formula & space group & case & method & average bond length from Te to its 3 closest atoms [Å] & average bond length from Se to its 3 closest atoms [Å] \\
\hline
ScInTeSe & Pm & SL with (m, n) = (1, 1) & PBEsol & 2.917 & 2.695 \\